DFT results

otherwise H-covered Si(110), reaction AsH3(g) → AsH2* + H* (dissociative adsorption; AsH2 goes to the Si atom and H to the Ge atom) at two bonded surface atoms (bare Si and bare Ge), 1.25 nm² cell
functional: transition-state theory on r2SCAN+rVV10
remark: this method missed its lab check on barriers
common logarithm of the rate constant in s⁻¹ for the adsorbed reactant to cross the barrier at 800 °C: 10.5
common logarithm of the rate constant in s⁻¹ for the adsorbed reactant to cross the barrier at 1000 °C: 10.8

hydroxylated α-cristobalite SiO2(101) with 4.9 single silanols per nm², reaction O-BCl2* + H2O + H2O → O-BCl(OH)* + HCl + H2O (co-reactant's ligand exchange; following O-H* + BCl3 → O-BCl2* + HCl; the grafted B is bonded to one O of the surface), 1.63 nm² cell
functional: transition-state theory on ωB97M-V//r2SCAN+rVV10 with a CCSD(T) cluster correction
remark: r2SCAN+rVV10 missed its lab check on barriers; the products lie above the transition state
common logarithm of the rate constant in s⁻¹ for the adsorbed reactant to cross the barrier at 100 °C: 8.3
common logarithm of the rate constant in s⁻¹ for the adsorbed reactant to cross the barrier at 200 °C: 9.3
common logarithm of the rate constant in s⁻¹ for the adsorbed reactant to cross the barrier at 300 °C: 9.9
common logarithm of the rate constant in s⁻¹ for the adsorbed reactant to cross the barrier at 400 °C: 10.4

Si(100)-(2×1), with one F on each dimer atom, etch step (*Si)SiF3 → *SiF + SiF2(g) (SiF2 leaving; once the site has reacted with 2 F2), 1.18 nm² cell
functional: transition-state theory on HSE06-D3(BJ)//r2SCAN+rVV10
remark: r2SCAN+rVV10 missed its lab check on barriers; the products lie above the transition state
log10 of the barrier-crossing rate constant in s⁻¹ at 25 °C: -24.1
log10 of the barrier-crossing rate constant in s⁻¹ at 250 °C: -8.1
log10 of the barrier-crossing rate constant in s⁻¹ at 600 °C: 0.4